When a (-112) slab of triclinic Ag$_{15}$Ge$_{2}$P$_{15}$N$_{32}$ in #1 is calculated with r2SCAN, the γ$_{surf}$ is 1.3 J/m². We ran r2SCAN+rVV10 on cubic Na$_{3}$BiTe$_{3}$ in #198 and found that its shear modulus is 11 GPa and its elastic modulus (E) is 28 GPa. We ran r2SCAN on monoclinic Cs$_{2}$RbGaO$_{3}$ in #12 and found that its crystallographic density D$_{x}$ is 4.97 g/cm3, its formation energy ΔE$_{cp}$ relative to the most competing phases is 10 meV per atom and its cohesive energy per atom is 3.62 eV atom⁻¹. When rhombohedral Ti$_{2}$TaSn$_{2}$C$_{2}$ in #166 is calculated with r2SCAN, the atomic volume is 15 Å³ per atom.